Calculations on NdNi₄In (#216) with AM05+U yield an electronic DOS in a window of about ±0.2 eV centered on the Fermi energy of 0.627 states/eV per atom, a spin polarization near the Fermi level of 5.54 % and a maximum local spin moment of 2.897 μ_B.
Calculations on MgScTiCSn (#47) (ε_[010] = +2.25%, uniaxial) with r²SCAN (remark: without LO-TO splitting) yield an ω_max(Γ) of 570 cm-1.
With AM05, we obtain for Nb₂CuC MAX phase an electronic DOS in a window of about ±0.2 eV centered on the Fermi energy of 0.726 states/eV per atom.
With Hartree-Fock, we obtain for Cs₂SeSO₅ (#1) a calculated electronic band gap of 12.45 eV.
With LDA, we obtain for Y3As2Bi (P-3m1) (+1.6% biaxial strain in the (0001) plane, other dimensions held) an electronic DOS in a window of about ±0.2 eV centered on the Fermi energy of 0.194 states/eV per atom.
With PET-OMat-S (machine-learned potential), we obtain for Nb₆Pt₃CuNi₂ (#12) a volume of 15.6 A^3/atom.
Calculations on tetrataenite (NiFe) with LAK (remark: doubtful) yield an average Fermi velocity of 4.424 10⁵ m/s.
With GGA-PBEsol, we obtain for LaLuTa₂O₈ (#5) a volume of 12.6 A^3/atom.
Calculations on TaHfMoS₆ (#156) (using the TaTiMoS₆ cell parameters) with HSE06+D3(BJ) yield a calculated electronic band gap of 0.00 eV.
With r²SCAN+D3(BJ)+SOC, we obtain for Ru₂Pt (#155) an electronic DOS in a window of about ±0.2 eV centered on the Fermi energy of 1.059 states/eV per atom.
With HSE12+SOC, we obtain for HfZrTi₂N₄ (#25) an electronic DOS in a window of about ±0.2 eV centered on the Fermi energy of 0.188 states/eV per atom.
With r²SCAN+rVV10, we obtain for TaWSe₃S (#6) an electronic DOS in a window of about ±0.4 eV centered on the Fermi energy of 0.463 states/eV per atom.
With HSE06+D3(BJ), we obtain for Sb2Se2Te (R-3m) a calculated lowest direct bandgap of 0.751 eV.
With PBEsol+D3(BJ), we obtain for MgSnN₂ (#122) a hole eff. mass (directional harmonic avg.) of 0.348 m_0.
Calculations on AgPdAl₂ (#225) with GGA-PBEsol yield an electronic DOS in a window of about ±0.2 eV centered on the Fermi energy of 0.204 states/eV per atom, a modulus of rigidity (Hill average) of 40.88 GPa, a modulus of elasticity (Hill average) of 112.0 GPa, an elastic stiffness coefficient c11 of 163.1 GPa, an elastic stiffness coefficient c12 of 132.8 GPa and an elastic stiffness coefficient c44 of 77.35 GPa.
Calculations on Mg₃Hf₃NiPd₅ (#35) with GGA-PBEsol yield an electronic DOS in a window of about ±0.4 eV centered on the Fermi energy of 0.588 states/eV per atom.